First-principles data

Calculations on gaseous TiH(vinyl)3⁺ (doublet, rearranged, cation of: hydridotrivinyltitanium) with ωB97X-D3(BJ) yield a Hirshfeld charge of the titanium atom of 0.51 e and a spin population (Hirshfeld) of the titanium atom of 0.79.
With ωB97X-D3(BJ), we obtain for gaseous TiCl4(thf)⁻ (doublet, anion of: tetrachloro(tetrahydrofuran)titanium) a Hirshfeld charge of the titanium atom of 0.25 e, a minimum Hirshfeld atomic charge q(Cl) of -0.36 e, a Hirshfeld charge of the most positive chlorine atom of -0.30 e, a Hirshfeld charge on the tetrahydrofuran ligand of 0.06 e, a spin population (Hirshfeld) of the titanium atom of 0.90 and a lowest Hirshfeld spin population on a single Cl atom of 0.00.